Simulation summary

With HSE06 on r2SCAN geometries, we obtain for an O atom (bonded to 2 In and 1 Ga at 1.81 to 2.18 Å) in low-density amorphous InGaZnO₄ (5.53 g/cm³) (pristine, quenched model 8) (remark: such values missed their lab check; a learned potential made the glass; the sign means little, as η is near 1) a ¹⁷O quadrupole coupling constant (C_Q) of 5.36 MHz.
Calculations on an O atom (bonded to 2 Ga and 1 Zn; to 1 In and 2 Ga without the defect; 2.65 Å from the defect) at interstitial H (charge -1; as H on metal; nearest metals Ga at 1.7 Å, Ga at 1.8 Å, In at 2.7 Å, Zn at 3.0 Å and Ga at 3.3 Å) in amorphous In-Ga-Zn oxide (In:Ga:Zn = 2:1:2) with LAK on r2SCAN geometries (remark: such values missed their lab check; a learned potential made the glass; usually not the lowest form at this charge) yield a ¹⁷O quadrupole coupling constant (C_Q) of 3.74 MHz.
With HSE06 on r2SCAN geometries, we obtain for an O atom (bonded to 4 In; 2.96 Å from the defect) (the higher in coupling of 2 such) at an O vacancy (charge 0; the missing O was bonded to 3 In; nearest metals In at 1.7 Å, In at 2.1 Å, In at 2.1 Å, In at 3.1 Å and In at 3.6 Å) in amorphous mixed oxide of indium, gallium and zinc in the atomic proportions 10:1:1 (remark: such values missed their lab check; a learned potential made the glass; the sign means little, as η is near 1) a ¹⁷O quadrupole coupling constant (C_Q) of 2.05 MHz.